Simulation summary

With Boltzmann equation in r²SCAN, we obtain for TaSnN₃ in Cc (temperature: 300, grain: 50) a directionally averaged lattice thermal conductivity κL at 300 K from the r2SCAN phonon BTE of 10.44 W m⁻¹ K⁻¹ and a r2SCAN κph at 300 K for a crystallite size of 50 nm of 4.5 W m⁻¹ K⁻¹.
Calculations on Pt₃Cs₂Se₄ in Fmmm with DFT-HSE06 yield a calculated Eg of 2.16 eV.
With DFT-r2SCAN, we obtain for Zr₃Ac₂O₉ in P-1 an ε_inf of 4.53, a lowest zone-centre optical mode frequency of 64 1/cm, a maximum phonon frequency ω_max at Γ (with NAC) of 764 1/cm and an average frequency ω_avg of the polar lattice vibrations of 146 1/cm.
Calculations on AgAuBr2 in Ibam with vdW-DF-cx yield a volume of 26.1 Å3/atom.
Calculations on Pd₃NaH₂ in Cmmm with DFT-r2SCAN yield a net magnetization of 0.00 μ_B/atom.
With DFT-r2SCAN, we obtain for Nb₂Ca₂O₇ in Fd-3m an effective mass of electrons of 0.79 mₑ.
Calculations on Sn₂ZnMgY₂ in Immm with DFT-r2SCAN yield a volume of 24.3 Å3/atom.
With r²SCAN+D4, we obtain for H₄BIO₄ in P2₁ a volume of 13.3 Å3/atom.